First-principles data

hexagonal ordered Si0.5Sn0.5 (space group P6_3mc) by HSE06 hybrid DFT -> cell length a 4.246 Å, cell length c 20.82 Å, mass density 4.499 g/cm^3, average nearest-neighbor distance ⟨dNN⟩ 2.598 Å, minimum first-shell distance around Sn 2.597 Å, largest Sn–ligand distance in the first coordination shell 2.614 Å
tetragonal AlZr2Sn (space group I4/mmm) by DFT (PBEsol) -> bulk resistivity × MFP, directional mean 10.72 10⁻¹⁶ Ω m², ab-plane ρ × λ 9.894 10⁻¹⁶ Ω m², c-axis resistivity–mean free path product 12.88 10⁻¹⁶ Ω m², VRH Poisson's ratio 0.377